Computed values

Compound & Space group & Case & Functional & Remark & Result \\
\hline
β-Si3N4(0001) covered with NH2 (6.0 nm⁻²) and NH (6.0 nm⁻²) & - & band of the N-H stretch of weakly hydrogen-bonded NH bonded to two Si (one mode per cell) at the reacting site before the step N-MoF5* + NH3 → N-MoF4(NH2)* + HF (earlier: MoF6 binds at N-H and loses F as HF; one surface proton had also moved), cell area 1.5 nm² & PBEsol & such values missed their lab check in r2SCAN+rVV10 & harm. freq. 3120 cm⁻¹ \\
low-cristobalite SiO2(101) (single-silanol coverage: 4.9 nm⁻²) & - & band of the torsion of OH bonded to Si (mixed with the bend of OH bonded to Hf; 2 modes per cell) at the reacting site after the step Hf-O-H* + SiCl4 → Hf-O-SiCl3* + HCl (earlier: HfCl4 binds at O-H and loses Cl as HCl, then H2O replaces the grafted group's Cl with OH, releasing HCl (three times)), cell area 1.6 nm² & rev-vdW-DF2 & such values missed their lab check in r2SCAN+rVV10; the product may have lower forms & intensity-weighted band centre (harmonic) 768 cm⁻¹ \\
4H-SiC & P63mc & interstitial N next to interstitial N, 4H polytype, charge 0, C1 symmetry, further mode above the host's phonon bands: the only one, largest on a C with 4 Si as neighbours & r2SCAN & - & harm. freq. 987 cm⁻¹ \\
Si(100)-(2×1), with one H on each dimer atom & - & band of the symmetric C-H stretch of CH3 bonded to N (one mode per cell) at the reacting site after the step Si-H* + Hf(NEtMe)4 → Si-NEtMe* + HfH(NEtMe)3, 1.2 nm² cell & PBEsol & the product may have lower forms & harm. freq. 2884 cm⁻¹ \\
hydroxylated monoclinic HfO2(-111), with 2.3 terminal OH and 2.3 bridging OH per nm² & - & band of the umbrella of CH3 bonded to C (one mode per cell) at the reacting site after the step OH* + EtSH → SEt* + H2O, 1.3 nm² cell & rev-vdW-DF2 & such values missed their lab check in r2SCAN+rVV10; the product may have lower forms & harm. freq. 1338 cm⁻¹ \\
H/Ge(110) (H-capped everywhere but the reacting site) & - & band of the antisymmetric deformation of GeH3 bonded to Ge (2 modes per cell) at the reacting site after the step GeH4(g) → GeH3* + H* (at two bonded surface atoms (bare Ge and bare Ge)), cell area 1.4 nm² & rev-vdW-DF2 & the product may have lower forms & intensity-weighted band centre (harmonic) 839 cm⁻¹ \\
OH-terminated α-Al2O3(0001) with 15.3 bridging OH nm⁻² & - & gain peak (mostly the O-H stretch of hydrogen-bonded OH bonded to two Al; the lower in wavenumber of 2 such) in the infrared difference spectrum (after less before, reacting groups only, field normal to the surface, 20 cm-1 line width) of the step O-H* + O-MoF5* → (O)2MoF4* + HF (earlier: MoF6 binds at O-H and loses F as HF), cell area 1.4 nm² & r²SCAN+rVV10 & such values missed their lab check in r2SCAN+rVV10; the product may have lower forms & harm. freq. 3587 cm⁻¹ \\
gaseous ZnF(OH)⁺ & - & doublet, cation of: fluoro(hydroxo)zinc & ωB97X-D3(BJ) & - & harmonic frequency 1 of 6 (lowest to highest) 110 cm⁻¹; harmonic frequency 2 of 6 (lowest to highest) 118 cm⁻¹; harmonic frequency 3 of 6 (lowest to highest) 404 cm⁻¹; harmonic frequency 4 of 6 (lowest to highest) 613 cm⁻¹; harmonic frequency 5 of 6 (lowest to highest) 754 cm⁻¹; harmonic frequency 6 of 6 (lowest to highest) 3586 cm⁻¹ \\
AlN(0001), with OH on three in four of the top Al atoms and H2O on the rest & - & band of the scissor of OH2 bonded to Al (the lower in wavenumber of 2 such; 2 modes per cell), 1.0 nm² cell & r²SCAN+rVV10 & the slab has an unscreened polarization field; noisy force constants & intensity-weighted band centre (harmonic) 1548 cm⁻¹; harmonic freq. (deuterated, H → D) 1127 cm⁻¹ \\
ordered Hf0.5Zr0.5O2 & Pc, no. 7 & complex formed by an O interstitial and a H interstitial, polar orthorhombic phase, Hf and Zr in alternate (001) planes, charge +1, at a 3-fold site of O, C1 symmetry, local vibrational mode: the 3rd highest of 4, a bend or wag of H across its bond to O & RPBE at r²SCAN's lattice & - & harm. freq. 937 cm⁻¹ \\
gaseous TaCl2⁻ & - & triplet, anion of: tantalum dichloride & ωB97X-D3(BJ) & a ground state's spin is unsure & harmonic frequency 1 of 4 (lowest to highest) 60 cm⁻¹; harmonic frequency 2 of 4 (lowest to highest) 60 cm⁻¹; harmonic frequency 3 of 4 (lowest to highest) 334 cm⁻¹; harmonic frequency 4 of 4 (lowest to highest) 343 cm⁻¹ \\
gaseous FeCl2 & - & name: iron dichloride & ωB97X-D3(BJ) & - & harmonic frequency 1 of 4 (lowest to highest) 85 cm⁻¹; harmonic frequency 2 of 4 (lowest to highest) 86 cm⁻¹; harmonic frequency 3 of 4 (lowest to highest) 353 cm⁻¹; harmonic frequency 4 of 4 (lowest to highest) 504 cm⁻¹ \\
gaseous InClBr⁺ & - & singlet, cation of: bromochloroindium & ωB97X-D3(BJ) & - & harmonic frequency 1 of 4 (lowest to highest) 82 cm⁻¹; harmonic frequency 2 of 4 (lowest to highest) 83 cm⁻¹; harmonic frequency 3 of 4 (lowest to highest) 299 cm⁻¹; harmonic frequency 4 of 4 (lowest to highest) 483 cm⁻¹ \\
gaseous CrO2Br & - & name: bromodioxochromium & ωB97X-D3(BJ) & - & harmonic frequency 1 of 6 (lowest to highest) 48 cm⁻¹; harmonic frequency 2 of 6 (lowest to highest) 168 cm⁻¹; harmonic frequency 3 of 6 (lowest to highest) 278 cm⁻¹; harmonic frequency 4 of 6 (lowest to highest) 452 cm⁻¹; harmonic frequency 5 of 6 (lowest to highest) 1092 cm⁻¹; harmonic frequency 6 of 6 (lowest to highest) 1104 cm⁻¹ \\
Si2N2O & Cmc21 & F on O's site next to interstitial H, charge -2, C1 symmetry, local vibrational mode: the only one, mainly a stretch of Si-H & HSE06 at r²SCAN's lattice & the structure may be metastable in r2SCAN & harm. freq. 1802 cm⁻¹ \\
MgO & Fm-3m & B on Mg's site next to B on Mg's site, charge 0, C2 symmetry, local vibrational mode: the 3rd highest of 6, shared by the defect's B and B & PBEsol at r²SCAN's lattice & its lab check passed, but had no case like this; the structure may be metastable in r2SCAN & harm. freq. 824 cm⁻¹ \\
β-Ga2O3 & C2/m & S on O's site next to interstitial H, charge +1, at a 3-fold site of O, C1 symmetry, local vibrational mode: the highest of 2, mainly a stretch of O-H & RPBE at r²SCAN's lattice & the structure may be metastable in r2SCAN; rough, as the stretch pulls hard on its neighbours & harm. freq. 3369 cm⁻¹ \\
zinc-blende InP & - & complex formed by a H interstitial and Be incorporated on the In sublattice, charge 0, C3v symmetry, local vibrational mode: the 2nd highest of 7 found about its light atoms, 2-fold degenerate & r2SCAN & further local modes may be missing & harm. freq. 554 cm⁻¹; harmonic frequency calculated in the 64-atom host supercell with one k-point 562 cm⁻¹; harmonic wavenumber with deuterium substituted for the hydrogen atom of the defect 550 cm⁻¹ \\
bare Ru(0001) & - & band of the Ru-C stretch of CH2 bonded to C and three Ru (mixed with the skeletal bend at Ru bonded to C and 9 Ru; one mode per cell) at the reacting site before the step Et* + H* → C2H6 (earlier: C2H6 dissociates at a bond to H), 1.0 nm² cell & rev-vdW-DF2 & such values missed their lab check in r2SCAN+rVV10 & harm. freq. 366 cm⁻¹ \\
gaseous BH2⁻ & - & triplet, anion of: boron dihydride & ωB97X-D3(BJ) & a ground state's spin is unsure & harmonic frequency 1 of 3 (lowest to highest) 937 cm⁻¹; harmonic frequency 2 of 3 (lowest to highest) 2461 cm⁻¹; harmonic frequency 3 of 3 (lowest to highest) 2608 cm⁻¹ \\